Computed values

InGaZnO4 (IGZO) [#10], N_i defect, Ga and Zn ordered in rows, charge +2, spin 1/2, about Cs symmetry, nucleus: Ga with 5 O at 1.83 to 2.09 Å, 2.47 Å from the atom with the most spin
functional: DD-PBE0 on HSE06 geometries
remark: the sign means little, as η is near 1
quadrupole coupling eQVzz/h of ⁶⁹Ga: -36.2 MHz

an O vacancy near the interface of amorphous HfO2 on amorphous In3GaZn2O8, 2.5 Å into the amorphous In3GaZn2O8 from interface 1, at a site bonded to 3 In + 1 Zn
functional: TASK
remark: one site in one model; a lower structure may be missing; the same calculation in HSE06 missed its lab check
effective correlation energy U (charge +1): -0.30 eV

Mo self-diffusion along the Σ9 (221)[1-10] symmetric tilt grain boundary in bcc Mo
functional: DFT-r2SCAN
remark: this method missed its lab check
migration barrier of the Mo vacancy (along [1-10]): 0.05 eV
migration barrier of the Mo vacancy (along [11-4]): 1.63 eV
migration barrier of the Mo self-interstitial (along [1-10]): 0.70 eV
migration barrier of the Mo self-interstitial (along [11-4]): 1.53 eV

hydrogenated amorphous silicon carbonitride (SiCN:H) with 39% H (modelled as Si36N22C28H54), reaction Si-CH3 + H2 → Si-H + CH4 of one molecule with one Si-CH3 bond, at one 1.87 Å bond picked as typical, with the attacked Si bonded to 1 H and 3 C, and the leaving C to 3 H and 1 Si at angles of 105°, 113° and 114° to the bond
functional: r2SCAN+rVV10
remark: not checked against measurements; the glass is a bond-switching model
energy of the molecule beside the bond before it reacts (relative to the free gas and the empty glass): -0.13 eV

a-InZnO (In:Zn = 1:3), O atom (neighbours Zn at 1.94 Å (which has 4 O), Zn at 1.97 Å (4 O), Zn at 2.00 Å (4 O), In at 2.21 Å (4 O); 2.72 Å from the defect) at an O vacancy (charge +1; the missing O was bonded to 2 In and 2 Zn; nearest metals In at 1.8 Å, Zn at 2.3 Å, In at 2.6 Å, Zn at 3.2 Å and Zn at 3.3 Å)
functional: LAK on r2SCAN geometries
remark: a learned potential made the glass; it may ionize in a larger cell; this form is never the stable one in HSE06
net s spin on the atom (in its PAW sphere): 0.007 electrons
net p spin on the atom (in its PAW sphere): 0.061 electrons

low-cristobalite SiO2(101) covered with NH2 at an areal density of 4.9 nm⁻², N atom (in C9H24HfN3; bonded to 2 C and Hf; one of 2 alike) of the adsorbed product of the step N-H* + Hf(NEtMe)4 → N-Hf(NEtMe)3* + HNEtMe, areal coverage of 0.61 per square nanometer
functional: r2SCAN ΔSCF on r2SCAN+rVV10 geometries
remark: not checked against measurements; one of several forms of this termination; the surface is metastable, as it has a lower form; the product may have lower forms
core-level N 1s binding-energy shift (relative to N bonded to 2 C and Hf in gaseous Hf(NEtMe)4): -1.09 eV
initial-state part of the N 1s shift (relative to N bonded to 2 C and Hf in gaseous Hf(NEtMe)4): -0.62 eV
final-state (screening) part of the N 1s shift (relative to N bonded to 2 C and Hf in gaseous Hf(NEtMe)4): -0.47 eV

Ru(0001)-(2×2) with 0.25 ML of O in hcp sites, surface Ru atom (bonded to O and 9 Ru, and to Cl of the adsorbate; 1.1 Å below the adsorbate-free surface's top heavy atom; one of 2 alike) beside reacted WOCl4 (split into Cl3OW (on O and Ru) and Cl (on Ru)), areal coverage of 0.99 per square nanometer
functional: RPBE ΔSCF on r2SCAN+rVV10 geometries
remark: its lab check passed, but had no case like this; other products may be lower
core-level Ru 3d5/2 binding energy (from the Fermi level, calibrated to one measured line): 280.09 eV
core-level Ru 3d5/2 binding-energy shift (relative to the substrate's own line): 0.09 eV

TiAl3 (titanium trialuminide) [#139], Ga diffusing by the vacancy mechanism, replacing aluminum, with an aluminum-site vacancy as its partner
functional: RPBE on r2SCAN geometries
remark: not checked against measurements
solute-vacancy binding energy (positive if they attract): 0.02 eV

free-standing (-111) slab of monoclinic (P21/c) ZrO2 with 8 cation layers, relaxed in-plane lattice parameters, as-cut surface areas, clean surfaces
functional: one-shot HSE06 on r2SCAN+rVV10 orbitals and geometries
remark: not checked against measurements; the k-mesh can miss a band edge
ionisation energy (mean of both faces): 7.64 eV
electron affinity (mean of both faces): 2.61 eV
theoretical band gap (counting any surface states): 5.0 eV

monoclinic HfO2 [P21/c], P on Hf's site, charge -1, P relaxed off the site, no free-carrier scattering, averaged over directions
functional: PBEsol (partly with r2SCAN force constants) + T-matrix and Boltzmann transport
remark: the same calculation in r2SCAN missed its lab check on dopants that give free carriers; the defect's scattering is probably a little low; the host's anharmonic force constants fit less well than usual
lattice thermal conductivity at 300 K (1e17 defects/cm³): 13.1 W/(m K)
lattice thermal conductivity at 300 K (1e18 defects/cm³): 13.1 W/(m K)
lattice thermal conductivity at 300 K (1e19 defects/cm³): 12.9 W/(m K)
lattice thermal conductivity at 300 K (1e20 defects/cm³): 11.1 W/(m K)
lattice thermal conductivity at 300 K (1e21 defects/cm³): 6.25 W/(m K)

amorphous In-Ga-Zn-O (In:Ga:Zn = 4:2:3), O atom (bonded to 3 In and 1 Ga; 2.38 Å from the defect) at interstitial H (charge -1; as H on metal; nearest metals In at 1.7 Å, In at 2.4 Å, In at 3.1 Å, Zn at 3.3 Å and Zn at 3.6 Å)
functional: DFT-r2SCAN
remark: not checked against measurements; a learned potential made the glass; usually not the lowest form at this charge; without the cell's charged background, about 0.2 eV higher per unit of positive charge; with the core hole its sign may differ
initial-state O 1s binding-energy shift (relative to its element's mean in the defect-free film): -0.50 eV
initial-state O 1s binding-energy shift (relative to the same atom without the defect): 0.01 eV

gas-phase dissociation Hf(MeCp)2Me⁺ → Hf(MeCp)2 + CH3⁺
functional: ωB97M-V//ωB97X-D3(BJ)
remark: not checked against measurements; a ground state's spin is unsure
dissociation energy at 0 K: 7.69 eV

GaAs (space group F-43m) doped with 6.9×10²⁰ cm⁻³ Zn occupying 3.12% of the Ga sublattice, neutral dopants in a periodic supercell, undoped r2SCAN lattice parameters, without SOC
functional: LAK on r2SCAN geometries
remark: not checked against measurements
number of free holes per dopant: 1

clean germanium-terminated silicon (001) surface, 2×1, reaction SiH4(g) → SiH3* + H* (dissociative adsorption) at the two atoms of one dimer (bare Ge and bare Ge), lateral cell area of 2.36 nm²
functional: r2SCAN+rVV10
length of the new Si-Ge bond in the product: 2.37 Å
length of the new H-Ge bond in the product: 1.54 Å

HfCl4 on non-crystalline Al2O3 with 7.2 F per nm², coverage 0.90 per nm², reacted: split into HfCl3 (on F and O) and Cl (on Al), 1 Hf-Cl bond opened
functional: HSE06-D3//r2SCAN+rVV10
remark: not checked against measurements; one small patch, and a learned potential made the glass; the surface is metastable, as it has a lower form; other products may be lower
reactive adsorption energy from the gas (negative if exothermic): -2.08 eV

(110) face of rutile TiO2 without adsorbates, etch step Cl2(g) → Cl (on 1 O) + Cl (on 1 Ti) (Cl2 breaking its Cl-Cl bond), A = 1.15 nm² per surface cell
functional: HSE06-D3(BJ)//r2SCAN+rVV10
remark: not checked against measurements; sensitive to the slab's thickness
activation barrier (from the adsorbed state): 0.85 eV
transition-state energy (relative to the separated reactants): 0.25 eV
reverse barrier: 1.02 eV
overall barrier (largest rise from any state to a later one): 0.85 eV